1. monoclinic Li₂Pd(OH)₆·2H₂O (P2₁/c, no. 14): r²SCAN + SOC electronic band gap at the r2SCAN+SOC level 2.58 eV
2. tetragonal Ta₃W₂Fe (P4/mmm, no. 123): r²SCAN Fermi-level density of states g(EF) in the presence of SOC 0.51 per eV per atom, spin-orbit-corrected cohesive energy E_coh 7.12 eV atom⁻¹
3. tetragonal SrRhGe₃ (I4mm, no. 107): r²SCAN Bader volume averaged over Sr sites 18.1 Å^3, Bader volume averaged over Rh sites 21.6 Å^3, Bader volume averaged over Ge sites 20.3 Å^3
4. monoclinic Sr₃LaCr₂Mo₂O₁₂ (Pm, no. 6): r²SCAN+U minimum molybdenum–oxygen bond distance d_min 1.90 Å, minimum chromium–oxygen bond distance d_min 1.94 Å, minimum lanthanum–oxygen bond distance d_min 2.43 Å, minimum strontium–oxygen bond distance d_min 2.51 Å